Task: estimate the r2SCAN result for FeCr7N16 (space group P-6m2).
Answer: heat of formation -0.23 eV/atom

Q: What does RPBE give for CdCu4Tb(111) (space group F-43m) (remark: on the Tb side of (111), C next to Tb, H to Cu and Tb)?
A: The dissociative adsorption barrier of gas-phase CH4 (RPBE) is 1.12 eV, the ETS for CH4 dissociation in RPBE is 1.12 eV and the RPBE dissociative adsorption energy of CH4 (adjacent fragments) is 0.55 eV.